First-principles data

According to DFT (r2SCAN), monoclinic Sr<sub>2</sub>CuPaO<sub>6</sub> (strontium copper protactinium oxide) (space group P2<sub>1</sub>/c) has a density of 6.47 g/cm³, an energy above competing phases of 71 meV/atom and a cohesive energy of 5.86 eV/atom.
At the r2SCAN0 level, Nb4O5 (space group I4/m) shows a density of 7.74 g/cm³ and an energy above competing phases of 383 meV/atom.
According to DFT (r2SCAN), orthorhombic Sr-Zn-Sn compound Sr<sub>3</sub>Zn<sub>2</sub>Sn<sub>2</sub> (space group Immm) has a density of 4.83 g/cm³, an energy above competing phases of 15 meV/atom, a cohesive energy of 2.72 eV/atom and a states at Fermi level of 0.38 per eV per atom.
According to r2SCAN+rVV10, rhombohedral YSbSe<sub>2</sub> (space group R-3m) has a density of 5.39 g/cm³, an energy above competing phases of 209 meV/atom, a cohesive energy of 4.35 eV/atom and a states at Fermi level of 0.38 per eV per atom.
At the DFT (r2SCAN) level, GdGe39SbTe8Se31 (space group P1) shows a density of 5.27 g/cm³, an energy above competing phases of 90 meV/atom and a cohesive energy of 3.35 eV/atom.
According to DFT (r2SCAN), orthorhombic Dy<sub>2</sub>NiGe<sub>6</sub> (dysprosium nickel germanide) (space group Cmce) has a density of 8.06 g/cm³, an energy above competing phases of -22 meV/atom and a states at Fermi level of 0.21 per eV per atom.
At the r2SCAN+rVV10 level, trigonal YSbBr<sub>3</sub> (space group P-3) shows a density of 4.27 g/cm³, an energy above competing phases of 19 meV/atom and a cohesive energy of 3.99 eV/atom.
According to DFT (r2SCAN), orthorhombic ThTeS (space group Pnma) has a density of 8.13 g/cm³, an energy above competing phases of -86 meV/atom and a cohesive energy of 5.66 eV/atom.
According to DFT (r2SCAN), tetragonal Pt<sub>5</sub>Si<sub>4</sub> (platinum silicide) (space group I4/m) has a density of 12.04 g/cm³, a cohesive energy of 5.80 eV/atom and a states at Fermi level of 0.304 per eV per atom.
At the DFT (r2SCAN) level, hexagonal BiTa<sub>7</sub>O<sub>19</sub> (bismuth tantalum oxide) (space group P-6c2) shows a density of 8.78 g/cm³, an energy above competing phases of -10 meV/atom and a cohesive energy of 7.10 eV/atom.
According to r2SCAN+U+rVV10, tetragonal Cu<sub>2</sub>WO<sub>4</sub> (copper tungsten oxide) (space group I4<sub>1</sub>/amd) has a density of 6.34 g/cm³ and an energy above competing phases of 159 meV/atom.
According to r2SCAN+U, monoclinic FeGa<sub>7</sub>BAs<sub>9</sub>O<sub>36</sub> (space group C2) has a density of 4.13 g/cm³ and an energy above competing phases of 15 meV/atom.
At the r2SCAN+rVV10 level, trigonal Ba-Mn-Pd compound Ba<sub>2</sub>MnPd<sub>2</sub> (space group P-3m1) shows a density of 5.55 g/cm³, an energy above competing phases of 53 meV/atom, a cohesive energy of 3.78 eV/atom and a states at Fermi level of 0.38 per eV per atom.
According to DFT (r2SCAN), orthorhombic Co-Ga compound Co<sub>3</sub>Ga<sub>4</sub> (space group Amm2) has a density of 8.52 g/cm³, an energy above competing phases of 47 meV/atom, a cohesive energy of 3.80 eV/atom and a states at Fermi level of 0.34 per eV per atom.
At the DFT (r2SCAN) level, tetragonal ZrBaKSbO<sub>6</sub> (space group P4/mmm) shows a density of 5.85 g/cm³ and a cohesive energy of 5.52 eV/atom.
At the DFT (r2SCAN) level, TiBeGe (space group P63/mmc) shows a density of 5.40 g/cm³, an energy above competing phases of 26 meV/atom, a cohesive energy of 4.58 eV/atom and a states at Fermi level of 0.22 per eV per atom.
According to DFT (r2SCAN), orthorhombic Al<sub>2</sub>Si<sub>34</sub>C<sub>35</sub>O (space group Fmm2) has a density of 3.21 g/cm³, an energy above competing phases of 26 meV/atom and a cohesive energy of 6.39 eV/atom.
At the rev-vdW-DF2 level, beta-GeTe shows a density of 6.16 g/cm³ and an energy above competing phases of 15 meV/atom. Experiment gives it a density of 6.19 g/cm³ (β, cubic).
According to rev-vdW-DF2, InS (space group C2/m) has a density of 4.64 g/cm³ and an energy above competing phases of 52 meV/atom. Experimentally, InS (Pnnm) has a density of 5.18 g/cm³.
At the r2SCAN+rVV10 level, CaY14HfON15 (space group Imm2, #44) shows a density of 6.14 g/cm³, an energy above competing phases of 12 meV/atom, a cohesive energy of 6.63 eV/atom and a states at Fermi level of 0.08 per eV per atom.
At the DFT (r2SCAN) level, cubic LiPa<sub>3</sub>O<sub>8</sub> (lithium protactinium oxide) (space group Pm-3m) shows a density of 9.13 g/cm³ and a cohesive energy of 7.32 eV/atom.
According to DFT (r2SCAN), monoclinic Hf<sub>2</sub>N<sub>2</sub>Po (space group C2/c) has a density of 10.29 g/cm³, an energy above competing phases of 9 meV/atom and a cohesive energy of 6.43 eV/atom.
According to DFT (r2SCAN), orthorhombic GdCeO<sub>3</sub>F (space group Cmme) has a density of 7.41 g/cm³, an energy above competing phases of 88 meV/atom and a cohesive energy of 6.72 eV/atom.
At the DFT (r2SCAN) level, Mg10GeTe12 (space group P3) shows a density of 3.90 g/cm³, an energy above competing phases of 32 meV/atom and a cohesive energy of 2.99 eV/atom.
According to r2SCAN+rVV10, Ag7Hg4AlSn3MoTe8Se8 (space group P1) has a density of 6.56 g/cm³, an energy above competing phases of 145 meV/atom, a cohesive energy of 2.90 eV/atom and a states at Fermi level of 0.04 per eV per atom.
At the DFT (r2SCAN) level, Cd3Hf5O13 (space group R-3) shows a density of 8.96 g/cm³, an energy above competing phases of 105 meV/atom and a cohesive energy of 6.40 eV/atom.
According to r2SCAN+rVV10, rhombohedral SnGe<sub>3</sub>Te<sub>4</sub> (space group R-3m) has a density of 5.85 g/cm³, a cohesive energy of 3.30 eV/atom and a states at Fermi level of 0.041 per eV per atom.
According to DFT (r2SCAN), triclinic TaTi<sub>10</sub>Zr<sub>4</sub>Cs<sub>8</sub>SiAsO<sub>35</sub> (space group P1) has a density of 4.27 g/cm³, an energy above competing phases of 36 meV/atom and a cohesive energy of 6.21 eV/atom.
At the DFT (r2SCAN) level, trigonal YMg<sub>4</sub>Te<sub>6</sub> (yttrium magnesium telluride) (space group P-3m1) shows a density of 4.16 g/cm³, an energy above competing phases of 98 meV/atom, a cohesive energy of 3.30 eV/atom and a states at Fermi level of 0.14 per eV per atom.
At the r2SCAN+rVV10 level, tetragonal Th<sub>13</sub>O<sub>14</sub>Te<sub>12</sub> (space group P4/nmm) shows a density of 9.57 g/cm³, an energy above competing phases of 5 meV/atom and a cohesive energy of 6.94 eV/atom.
According to r2SCAN+U, trigonal Ni<sub>8</sub>Cr<sub>2</sub>O<sub>11</sub> (nickel chromium oxide) (space group P-3) has a density of 6.35 g/cm³ and an energy above competing phases of 21 meV/atom.
According to r2SCAN+rVV10, hexagonal KSnP (potassium tin phosphide) (space group P6<sub>3</sub>mc) has a density of 3.60 g/cm³ and a cohesive energy of 3.11 eV/atom.